Simulation summary

triclinic Ca₂Mn₇F₁₈ in P1̄, triclinic / PBE+U / formation energy from the elements -3.2 eV/atom
monoclinic ordered Ge₀.₅Si₂.₅N₄ in Pm, monoclinic / SCAN (remark: doubtful: it includes the strain energy of another functional's geometry) / formation energy from the elements -1.1 eV/atom